At the MACE-MPA-0 (machine-learned potential) level, ZrAuGe2 (zirconium gold germanide) (P4/nmm, tetragonal) (remark: without LO-TO splitting) shows a highest phonon wavenumber at q = 0 (without LO–TO splitting) of 206 cm⁻¹.

According to HSE06, WCrN (tungsten chromium nitride) (P4/nmm, tetragonal) has a lowest ω_opt(Γ) (< 0 if imaginary) of 96.27 cm⁻¹.